First-principles data

alpha-GaN, Sc–vacancy complex (ScGa–VGa), charge -2, spin 1/2, about C1 symmetry, nucleus: Ga with 4 N at 1.92 to 1.96 Å, 1.92 Å from the atom with the most spin, the higher in isotropic coupling's size of 2 such by PBEsol on HSE06 geometries → ⁶⁹Ga quadrupolar coupling constant C_Q 13.5 MHz, N↑ − N↓ in the atom's Voronoi cell -0.001 electrons
monoclinic Ga₂O₃, Al–Ca complex (AlGa–CaGa), charge 0, spin 1/2, on the Ga site with 6 O at a mean 2.00 Å and the Ga site with 6 O at a mean 2.00 Å, about C1 symmetry, nucleus: Ga with 4 O at 1.83 to 1.87 Å, 4.19 Å from the atom with the most spin by PBEsol on HSE06 geometries → ⁶⁹Ga quadrupolar coupling constant C_Q 14.7 MHz, N↑ − N↓ in the atom's Voronoi cell 0.001 electrons